Relaxed structures from a DFT study of the aqueous oxidation of the In-As bond of In(OH)2(H2O)-AsH2 (a cluster model of InAs) by H2O2; 3 further explicit waters, multistep oxidation

They can include metastable forms and fragments. Learned potentials proposed many of the starting structures.

An intermediate (1 As, 14 H, 1 In and 8 O atoms, singlet), relaxed in B3LYP-D4 in a continuum of water:
24
pbc="F F F"
O -0.532 -0.657 1.772
In 0.077 1.097 0.808
O 0.287 2.871 1.851
O 2.178 0.524 1.563
As -2.522 1.533 -0.219
O -3.002 0.313 -1.46
O 2.767 -1.737 0.293
O 0.197 -2.532 0
O -0.695 -0.959 -2.155
O 0.773 0.961 -1.166
H -1.496 -0.648 1.866
H -0.488 3.43 1.686
H 2.849 1.188 1.339
H 2.474 -0.326 1.117
H -3.723 1.413 0.689
H -2.907 2.812 -0.93
H -2.186 -0.175 -1.75
H 3.235 -2.403 0.819
H 1.851 -2.106 0.151
H -0.132 -1.889 0.69
H -0.068 -0.221 -1.862
H -0.112 -2.136 -0.844
H -0.541 -1.09 -3.102
H 1.717 0.737 -1.158

An intermediate (1 As, 14 H, 1 In and 8 O atoms, singlet), relaxed in B3LYP-D4 in a continuum of water:
24
pbc="F F F"
O -2.097 -1.466 0.589
In 1.015 0.529 -0.072
O -0.268 2.452 0.569
O 1.585 -1.677 -0.799
As 3.337 1.657 -0.283
O -0.874 -1.13 -1.791
O -0.508 0.266 -1.599
O 0.134 -0.429 1.599
O 1.374 -2.771 1.703
O -2.521 1.741 -0.742
H -2.827 2.327 -1.45
H 0.123 3.26 0.199
H 0.743 -1.845 -1.282
H 1.55 -2.25 0.008
H 2.714 3.006 -0.635
H 3.448 1.246 -1.75
H -1.854 1.127 -1.17
H 0.718 -3.474 1.824
H 0.057 0.173 2.354
H -2.822 -0.829 0.679
H 0.871 -1.915 1.821
H -1.164 2.368 0.145
H -1.417 -1.321 -0.976
H -1.319 -1.044 1.058

An intermediate (1 As, 14 H, 1 In and 8 O atoms, singlet), relaxed in B3LYP-D4 in a continuum of water:
24
pbc="F F F"
O -0.152 -1.455 0.147
In -0.189 0.274 1.407
O 0.365 1.959 0.289
O 2.138 0.036 1.707
As -1.171 0.243 3.802
O -2.323 0.351 -0.015
O -2.676 -1.03 -0.255
O -1.391 0.9 -2.437
O 0.825 -0.7 -2.174
O 2.613 1.002 -0.786
H 0.207 -2.222 0.617
H -0.312 2.154 -0.377
H 2.399 -0.881 1.89
H 2.517 0.259 0.814
H -2.413 -0.504 3.319
H -0.434 -1.056 4.122
H -2.01 0.653 -0.923
H -1.769 -1.456 -0.142
H -1.107 1.814 -2.591
H -0.559 0.362 -2.438
H 0.497 -1.097 -1.31
H 0.918 -1.439 -2.793
H 2.227 0.337 -1.394
H 1.799 1.497 -0.481

An intermediate (1 As, 14 H, 1 In and 8 O atoms, singlet), relaxed in B3LYP-D4 in a continuum of water:
24
pbc="F F F"
O -2.363 0.58 1.951
In 1.171 0.332 -0.1
O -0.441 0.031 -1.44
O 0.456 2.542 0.266
As 3.699 0.565 -0.577
O 0.826 -2.666 1.392
O 1.278 -2.329 0.062
O -2.075 1.958 -0.435
O 0.195 -0.165 1.713
O -0.886 -2.569 -1.454
H -2.911 -0.218 1.904
H -0.161 0.274 -2.337
H 0.87 3.167 -0.351
H 0.667 0.232 2.462
H 3.603 -0.4 -1.757
H 3.463 1.785 -1.467
H 0.519 -1.755 1.706
H 0.48 -2.557 -0.503
H -2.331 1.522 0.412
H -0.514 2.522 0.027
H -1.419 0.256 1.881
H -1.606 1.231 -0.922
H -1.683 -2.771 -0.94
H -0.837 -1.566 -1.494

The reactants' complex (1 As, 14 H, 1 In and 8 O atoms, singlet), relaxed in B3LYP-D4 in a continuum of water:
24
pbc="F F F"
O -0.607 -0.795 0.67
In 1.17 0.099 -0.093
O 0.426 1.029 -1.836
O 1.235 -1.856 -1.511
As 3.589 -0.125 0.807
O -2.124 1.059 -1.485
O -2.373 -0.338 -1.203
O -0.373 -3.366 0.081
O -2.071 2.369 0.897
O 0.595 2.099 1.076
H -0.843 -0.424 1.533
H 0.75 1.94 -1.896
H 0.775 -1.687 -2.348
H 0.696 -2.55 -1.048
H 3.348 -1.578 1.21
H 3.182 0.395 2.184
H -0.392 2.252 1.07
H -1.748 -0.526 -0.426
H 0.123 -3.856 0.753
H -0.525 -2.457 0.468
H -2.182 1.921 0.018
H -2.38 3.277 0.762
H -1.118 1.081 -1.695
H 0.848 2.037 2.011
